## amorphous Si3N4 with 4.3 NH2 and 4.3 NH per nm², etch step (*N)3Si(NH2) + HCl(g) → (*N)3SiCl + NH3(g) (HCl replacing NH2), at the Si that starts bonded to N at 1.72, N at 1.75, N at 1.77 and N at 1.77 Å, whose 1.72 Å bond breaks, 1.16 nm² cell
r2SCAN+rVV10 results
remark: a proton is already shared or passed in the adsorbed state; one patch of a glass that a learned potential made; one site of one small amorphous model; the surface is metastable, as it has a lower form
change in zero-point energy upon adsorption, before reaction: 0.18 eV

## wurtzite zinc oxide in P6_3mc, No. 186, Na_Zn-N_O pair, charge -1, spin 1/2, about C3v symmetry, nucleus: Zn with 4 O at 1.97 to 2.00 Å, 2.89 Å from the atom with the most spin
r2SCAN on HSE06 geometries results
⁶⁷Zn electric quadrupole coupling e²qQ/h: 5.92 MHz
spin-up minus spin-down electron count in the atom's Voronoi cell: 0.004 electrons

## titanium disilicide in Fddd, No. 70, randomly distributed S_Si substitutional defects, concentration 18% on the silicon sublattice, 11.9 per 100 sites overall
DFT (PBEsol) results
N(EF): 0.40 states/(eV atom)

## α-cristobalite SiO2(101) with 4.9 F per nm², N atom (bonded to 2 C and Hf; one of 3 alike) of intact adsorbed Hf(NEtMe)4, coverage 0.61 per nm²
r2SCAN on r2SCAN+rVV10 geometries results
Q_Bader of N (ground state): -1.29 e
N Bader charge (core-hole state, incl. hole charge): -1.19 e
core-hole-induced increase in the adsorbate's Bader electron count (overestimates CT): 0.07
spread of initial-state N 1s binding-energy shifts over like sites (maximum minus minimum): 0.22 eV

## thermal ALD cycle CoH(PF3)4 / purge / H2O2 / purge for Co on Co(0001), doses: 10 Pa for 2 s then 100 Pa for 10 s, with 5 s purges
a mean-field microkinetic model on optB88-vdW//rev-vdW-DF2 (worse than guessing on published processes) results
remark: this model missed its lab check; no growth of Co, with solid Co3O4 favoured; that may be false, as this functional puts deposition too far uphill; the precursor alone deposits more if its residues can form a compound
net number of Co atoms deposited per unit area per cycle at 300 °C: 0.00 atoms/nm²
net number of Co atoms deposited per unit area per cycle at 400 °C: 0.00 atoms/nm²

## 4H-silicon carbide in P6_3mc, No. 186, vanadium incorporated on the Si sublattice complexed with As incorporated on the Si sublattice, energetically preferred configuration in each charge state
HSE06 hybrid DFT results
remark: not checked against measurements
ΔEf (q = 0) at a hydrostatic volume change ΔV/V0 = -1.5%: 173 meV
ΔEf (q = 0) at a hydrostatic volume change ΔV/V0 = +1.5%: -169 meV
change in defect formation energy at -2% biaxial strain in the (001) plane for charge state 0: 457 meV
change in defect formation energy at +2% biaxial strain in the (001) plane for charge state 0: -468 meV
ΔE_form (-1% strain, uniaxial stress ∥ [100], q = 0, most stable orientation): 88 meV
ΔE_form (+1% strain, uniaxial stress ∥ [100], q = 0, most stable orientation): -96 meV

## formation of [ReO3(H2PO4)(H2O)2] from [ReO3(OH)(H2O)] and H3PO4 in aqueous solution, ligand, in any protonation state: phosphate
r2SCAN-D4/SMD//B3LYP-D4 with 12 explicit outer waters results
remark: not checked against measurements, and ωB97M-V/SMD's mean absolute error on binding constants is 2.5 log units; a species may have a lower form
log Keq at 25 °C: -1.0

## rutile TiO2 in P42/mnm, Al on Ti's site next to interstitial H, charge +1, spin 1/2, about C1 symmetry, nucleus: Ti with 6 O at 1.83 to 2.16 Å, 2.14 Å from the atom with the most spin
DD-PBE0 on HSE06 geometries results
A_iso(⁴⁷Ti): 2.69 MHz
axial component of the ⁴⁷Ti hyperfine tensor, (A∥ − a_iso)/2: -0.18 MHz
⁴⁷Ti quadrupolar coupling constant: 18.5 MHz
spin-up minus spin-down electron count in the atom's Voronoi cell: -0.017 electrons